{"compound": "a free-standing (100) film of 6 cation layers cut from monoclinic (P21/c) HfO2", "system": "with 3 H2O taken up on each face per 27 Å² cell", "method": "HSE06 on r²SCAN+rVV10 geometries", "remark": "the same calculation in r2SCAN+rVV10 missed its lab check", "surface energy (mean of both faces, relative to the crystal and free H2O at 0 K) [J/m²]": -0.23, "energy change from the bare film (per H2O taken up, negative if favorable) [eV]": -1.164}
{"compound": "free-standing Hf0.5Zr0.5O2 slab (parent phase: antipolar orthorhombic Pbca, orientation: (010), cation layers: 6)", "system": "indexed on a 10.0 × 5.2 × 5.1 Å cell, Hf and Zr in alternate planes, with 2 H2O taken up on each face per 51 Å² cell", "method": "LDA on r²SCAN+rVV10 geometries", "remark": "the same calculation in r2SCAN+rVV10 missed its lab check", "surface energy (mean of both faces, relative to the crystal and free H2O at 0 K) [J/m²]": 0.33, "energy change from the bare film (per H2O taken up, negative if favorable) [eV]": -2.535}